First-principles data

| crystal | symmetry | method | total magnetic moment per atom [μB/atom] |
|---|---|---|---|
| Ti5WO13 | P2/m | r2SCAN | 0.00 |